Q: What does HSE give for AgCo (No. 166) (+1.6% (0001) biaxial strain, out-of-plane dimension fixed) (remark: doubtful: the cells may be in different spin or electronic states, so their differences needn't come from the stated change)?
A: The average DOS within approximately ±0.2 eV of the Fermi level is 0.284 states/eV per atom, the spin polarization P close to the Fermi level is -21.08 % and the highest spin moment of any atom is 1.955 μ_B.

Q: What does r²SCAN give for As₃Ga₄N (No. 156) (constrained to the Ga₄NP₃ lattice)?
A: The average DOS within approximately ±0.2 eV of the Fermi level is 0.050 states/eV per atom.

Task: estimate the BEEF-vdW result for Cu₅Mo (No. 65) (constrained to the MoIr₅ lattice).
Answer: average DOS within approximately ±0.2 eV of the Fermi level 1.139 states/eV per atom

Task: estimate the AM05 result for Ti2CuAl (P21/m).
Answer: average DOS within approximately ±0.2 eV of the Fermi level 0.755 states/eV per atom

Q: What does LDA (VWN) give for austenite (iron) (uniaxial strain ∥ [110]: -1.5%)?
A: The average DOS within approximately ±0.2 eV of the Fermi level is 1.163 states/eV per atom, the mean magnitude of the group velocity on the Fermi surface is 3.295 10⁵ m/s, the spin polarization P close to the Fermi level is -17.70 % and the highest spin moment of any atom is 2.432 μ_B.
Experimentally, unstrained Fe (γ (fcc), Fm-3m) has an ordered moment of 0.7 μB (for Fe, approximate, metastable γ-Fe at low temperature).

Q: What does r²SCAN give for Fe₃Ni₇ (No. 12)?
A: The average DOS within approximately ±0.2 eV of the Fermi level is 0.643 states/eV per atom, the spin polarization P close to the Fermi level is -56.01 % and the highest spin moment of any atom is 3.188 μ_B.

Q: What does r²SCAN give for Al₄C₅Nb (No. 87)?
A: The average DOS within approximately ±0.2 eV of the Fermi level is 0.498 states/eV per atom.

Q: What does LAK give for Br₆MoRb (No. 166)?
A: The average DOS within approximately ±0.2 eV of the Fermi level is 0.671 states/eV per atom, the spin polarization P close to the Fermi level is 99.95 % and the highest spin moment of any atom is 1.159 μ_B.

Task: estimate the PBEsol+SOC result for IrMnPtTi (No. 47).
Answer: average DOS within approximately ±0.2 eV of the Fermi level 0.895 states/eV per atom, highest spin moment of any atom 2.559 μ_B and largest single-atom μ_orb (magnitude) 0.067 μ_B

Task: estimate the WC result for Ag₂CoLa₄ (No. 12) (pressure: 2 GPa).
Answer: average DOS within approximately ±0.2 eV of the Fermi level 0.946 states/eV per atom

Q: What does r²SCAN give for BiCuInNi₃ (No. 156)?
A: The average DOS within approximately ±0.2 eV of the Fermi level is 0.453 states/eV per atom.

Q: What does TM give for CuLuO₃ (No. 221)?
A: The average DOS within approximately ±0.2 eV of the Fermi level is 0.203 states/eV per atom.

Q: What does vdW-DF give for S₂Se₂SnZr (No. 8)?
A: The average DOS within approximately ±0.2 eV of the Fermi level is 0.171 states/eV per atom.

Task: estimate the LDA result for Te₂TlTm (No. 166) (remark: not the ground state).
Answer: average DOS within approximately ±0.2 eV of the Fermi level 4.022 states/eV per atom, mean magnitude of the group velocity on the Fermi surface 0.564 10⁵ m/s, spin polarization P close to the Fermi level -89.74 % and highest spin moment of any atom 1.431 μ_B

Task: estimate the HSE result for HfTiNbGa (P4mm) (on the lattice of HfTiNbSn).
Answer: average DOS within approximately ±0.2 eV of the Fermi level 0.805 states/eV per atom and mean magnitude of the group velocity on the Fermi surface 3.890 10⁵ m/s

Task: estimate the MS1 result for GeNbV₂ (No. 40).
Answer: average DOS within approximately ±0.2 eV of the Fermi level 1.277 states/eV per atom